First-principles data

[r2SCAN+rVV10//rev-vdW-DF2] reaction MoO2Br2(g) + 4 BH3(g) → Mo(s) + 2 BH2Br(g) + 2 BH2OH(g) + H2(g) (remark: this method missed its lab check, putting depositions too far uphill): ΔE_elec of reaction = -4.05 eV, reaction Gibbs energy at 200 °C with all gaseous species at partial pressures of 1 bar = -3.81 eV, reaction Gibbs energy at 300 °C with all gaseous species at partial pressures of 1 bar = -3.81 eV, reaction Gibbs energy at 400 °C with all gaseous species at partial pressures of 1 bar = -3.80 eV
[r2SCAN+rVV10] amorphous SiOCN with 11 at.% H (Si₄₀O₄₀N₁₈C₁₀H₁₄ model), reaction Si-O + HF → Si-F + H-O of one molecule with one Si-O bond, at one 1.65 Å bond picked for a low transition state, with the attacked Si bonded to 1 O, 2 N and 1 C, and the leaving O to 2 Si at an angle of 121° to the bond (remark: the glass is a bond-switching model; the highest of 2 saddles): ZPE correction to the barrier measured from the separated reactants (free gas and empty glass) = 0.00 eV
[LAK on r2SCAN geometries] amorphous mixed oxide of indium, gallium and zinc in the atomic proportions 1:1:4, Zn atom (bonded to 3 O and 1 H; to 4 O without the defect; 1.71 Å from the defect) at an O vacancy holding two H (charge 0; as two H on metals; the missing O was bonded to 1 In and 3 Zn; nearest metals Zn at 1.9 Å, Zn at 2.1 Å, Zn at 2.3 Å, In at 2.6 Å and Zn at 3.1 Å) (remark: such values missed their lab check; a learned potential made the glass): QCC C_Q for Zn-67 = -11.2 MHz
[DFT-PBEsol] cubic tungsten (space group Im-3m), randomly placed interstitial C atoms, 3.0 per 100 lattice sites: typical spacing from one carbon atom to the closest other carbon atom = 4.84 angstrom, typical separation of C from its nearest W neighbour = 1.95 angstrom, typical spacing from one tungsten atom to the closest other tungsten atom = 2.70 angstrom
[r2SCAN+rVV10//rev-vdW-DF2] CCCCC* → CCCC* + C* on Rh(111) (remark: not checked against measurements; the slab's lower magnetic state isn't used): energy of reaction with all species adsorbed separately = -0.36 eV
[PBEsol on HSE06 geometries] zinc(II) oxide, N substituting for O neighboring Cu substituting for Zn, charge +2, spin 1, about Cs symmetry, nucleus: O with 1 Cu at 1.85 Å and 3 Zn at 1.96 to 2.00 Å, 2.99 Å from the atom with the most spin, mean of 2 alike: a_iso(¹⁷O) = -6.71 MHz, ¹⁷O dipolar hyperfine coupling T (A∥ = a_iso + 2T) = -6.20 MHz, e²qQ/h for ¹⁷O = -1.26 MHz, atomic spin population (Voronoi partitioning) = 0.075 electrons
[rev-vdW-DF2] dissociation of adsorbed TiF₃ into adsorbed TiF₂ and adsorbed F on the Si-terminated (021) surface of C49-TiSi₂ (indexed with a < c < b) (remark: this method missed its lab check; the surface itself rearranges): activation barrier relative to the adsorbed reactant = 0.73 eV
[DFT-HSE06] wurtzite AlN co-doped with B (4.17% of cation sites) and Gd (4.17% of cation sites), stress-free, one quasi-random Al44B2Gd2N48 cell (remark: this method missed its lab check; 4f levels left out): calculated E_g (counting any defect levels) = 5.30 eV
[r2SCAN on r2SCAN+rVV10 geometries] amorphous SiN:H containing 20 at.% hydrogen (modeled as Si₄₄N₆₂H₂₆), reaction Si-N + CH3OH → Si-OCH3 + H-N of one molecule with one Si-N bond, at one 1.76 Å bond picked as typical, with the attacked Si bonded to 4 N, and the leaving N to 3 Si at angles of 120° and 122° to the bond (remark: not checked against measurements; the glass is a bond-switching model; other bonds change too; includes a lasting rearrangement of the glass): ΔE(free molecule + empty glass → pre-reaction complex) = 1.05 eV
[DFT-HSE06] silicon dangling bond backed by one atom each of germanium, oxygen and silicon with added fluorine close to where HfO₂/SiO₂ meets Si₀.₅Ge₀.₅(001) strained to silicon, 0.6 Å into the Si0.5Ge0.5 from interface 1, the upper (001) face of Si0.5Ge0.5 against SiO2 (remark: one site in one model; the site was built around H, so may be tight; a lower structure may be missing; not checked against measurements): binding energy with respect to atomic F (positive = exothermic binding), q = 0 → 0 = 5.98 eV, energy released on binding a free F atom when E_F lies at the top of the Si₀.₅Ge₀.₅ valence band = 5.98 eV, E_bind(F) (isolated-atom reference, exothermic positive, E_F at midgap of Si₀.₅Ge₀.₅) = 5.98 eV, binding energy with respect to free atomic fluorine for a Fermi level at the Si₀.₅Ge₀.₅ conduction-band edge (positive means favourable) = 5.98 eV
[ωB97M-V//ωB97X-D3(BJ)] gas-phase dissociation CH2NHMe⁺ → MeN=CH2 + H⁺, parent molecule: methylaminomethyl radical (remark: not checked against measurements): dissociation energy at 0 K = 9.15 eV
[r2SCAN+rVV10] clean Si(001)-2×1, strained by −3.0% in its plane, reaction AsH3(g) → AsH2* + H* (dissociative adsorption) at the two atoms of one dimer (bare Si and bare Si), 2.22 nm² cell (remark: not checked against measurements): E_ads of the unreacted molecule (negative = bound) = -1.02 eV, reaction energy ΔE, separated reactants → product = -2.46 eV
[rev-vdW-DF2] adsorbed Mn monomer on clean θ-TaN(0001) (Ta-terminated): minimum adatom–Ta distance in the ground-state adsorption geometry = 2.69 angstrom, Δz from the clean surface's topmost atom, at the most stable binding site = 2.09 angstrom, net atomic charge from Bader analysis at the most stable site = -0.06 e, magnitude of the Hirshfeld atomic spin population N↑ − N↓ of the adatom at the minimum-energy site = 3.88 μ_B
[rev-vdW-DF2] SiBrCl₂ adsorbed on the ScSi (010) face terminated by scandium and silicon (c axis shortest, b axis longest) (remark: the program warned about an electronic state; some starts fell apart, so it may be short-lived): Bader net charge Q_ads = -1.09 e, adsorption-induced work function shift Δφ for a surface area of 1.16 nm² per adsorbate = 1.05 eV, wavenumber of the stiffest harmonic adsorbate mode = 442 cm^-1
[one-shot HSE06 on r2SCAN+rVV10 orbitals and geometries] M-phase (P21/c) Hf₀.₅Zr₀.₅O₂ (010) film with 6 layers of metal ions and vacuum on both sides, Hf and Zr in alternate planes, 1×2 cell, bare (remark: not checked against measurements; the k-mesh can miss a band edge): ionisation potential averaged over the two faces = 9.00 eV, average electron affinity (EA) of the top and bottom surfaces = 3.67 eV, calculated E_g (counting any surface states) = 5.33 eV
[DFT-PBEsol] rutile TiO₂ with 2 Ti replaced by Ga and 1 oxygen vacancy in a supercell of 8 formula units, lowest arrangement found, (101) film clamped to the lattice of RuO2, space group P1, the ideal rutile cell's axes (remark: not checked against measurements; for one orientation of the dopants; undoped rutile TiO2 comes out much too soft; includes local shifts around the defects): site-averaged Ti polar displacement δ_a = 0.043 angstrom, average b-axis polar displacement of titanium atoms = 0.065 angstrom, average Ti polar off-centering along c = 0.069 angstrom, polarization estimated from nominal ionic charges = 11.5 μC cm⁻²